Computed values

alpha-lithium nitridovanadate; DFT-r2SCAN; V 3d orbital occupancy per atom 3.3; mean energy of the filled vanadium 3d states measured from the valence band edge -2.68 eV; N 2p orbital occupancy per atom 4.6; mean energy of the filled nitrogen 2p states measured from the valence band edge -1.93 eV
trigonal MgTiTeO₆ (P3̄1c); DFT-r2SCAN; shear modulus 67.8 GPa; modulus of elasticity in tension 173 GPa; Poisson's coefficient ν 0.28; density ρ 4.88 g/cm3; bulk modulus 121 GPa; universal anisotropy 0.49
monoclinic TlRhF₄ (C2/c); DFT-r2SCAN; distance to the convex hull 0.0 meV/atom; cohesive energy Ec 3.74 eV/atom; density ρ 7.15 g/cm3; formation energy E_f calculated with spin–orbit coupling (SOC) -1.868 eV/atom
orthorhombic La₃In₄ (Immm); DFT-r2SCAN; enthalpy of formation -0.64 eV/atom
triclinic NaZnPOS₃ (P1); DFT-HSE06; calculated band-gap energy 4.41 eV
cubic Cr₃Rh (Pm3̄n); DFT-r2SCAN; net magnetic moment μ 0.00 Bohr magnetons per atom
cubic LiRhAl₂ (Fm3̄m); DFT-r2SCAN; average volume of lithium atoms by Bader partitioning 3.0 Å³; average volume of rhodium atoms by Bader partitioning 33.3 Å³; average volume of aluminum atoms by Bader partitioning 8.7 Å³
monoclinic C₁₈H₁₀Br₂N₂O₄ (P2₁/c); r²SCAN+rVV10; distance to the convex hull 320 meV/atom; cohesive energy Ec 5.31 eV/atom; density ρ 2.09 g/cm3
rhombohedral Li₂TlCeBr₆ (R3); r²SCAN+U; Ce-projected spin moment magnitude from a calculation with spin-orbit coupling 1.00 Bohr magnetons; spin contribution to the total magnetic moment with SOC 0.99 μB per formula unit
AgMgCrCl6 (P-31c); r²SCAN+U; modulus of the chlorine nuclear quadrupole coupling e²Qq/h 21.7 MHz; highest NQR transition frequency for Cl 12.5 MHz
rhombohedral Zr₆CBr₁₂ (R3̄); r²SCAN+rVV10; distance between the nearest zirconium and carbon atoms 2.24 angstrom; distance between the nearest zirconium and bromine atoms 2.67 angstrom
rhombohedral CsTl₂Sc₃F₁₂ (R3̄m); DFT-r2SCAN; calculated minimum vertical band gap in the presence of SOC 5.46 eV
orthorhombic Fr₂PdTe₂ (Immm); r²SCAN+rVV10; b-axis hole mass mh,b 0.44 m₀; a-axis hole mass mh,a 1.3 m₀; hole effective mass along c 2.6 m₀
La3Fe2Al3 (C2/m); DFT-r2SCAN; plasma frequency 2.24 eV; √⟨v_F²⟩ 2.82 ×10⁵ m/s; product of electrical resistivity ρ and carrier mean free path λ 30.8 ×10⁻¹⁶ Ω m²; lowest free-carrier plasma energy 2.10 eV; ħω_p (max) 2.42 eV; ρλ along the most favorable axis 26.7 ×10⁻¹⁶ Ω m²
MnGa2I2Cl6 (C2/m); r²SCAN+U+rVV10; calculated band-gap energy 3.16 eV
LaSc2Pd9 (P4/mmm); DFT-r2SCAN; distance between nearest palladium atoms 2.79 angstrom; distance between the nearest scandium and palladium atoms 2.79 angstrom; distance between the nearest lanthanum and palladium atoms 2.88 angstrom